First-principles data

With HSE06, we obtain for Be4SrBaN4 [No. 125] a computed least direct gap of 2.68 eV and a computed band gap with spin-orbit coupling of 2.66 eV.
Calculations on SnHfBa2O6 [No. 225] with HSE06 yield a computed least direct gap of 5.91 eV, a computed band gap with spin-orbit coupling of 5.91 eV, a density of 7.78 g/cm³ and an energy above competing phases of -8 meV/atom.
Calculations on SnMn2O6 [No. 62] with r2SCAN+U yield a computed least direct gap of 2.06 eV.
Calculations on Sn3InTl3O12 [No. 2] with HSEsol yield a computed least direct gap of 1.73 eV, a density of 9.00 g/cm³ and an energy above competing phases of 49 meV/atom.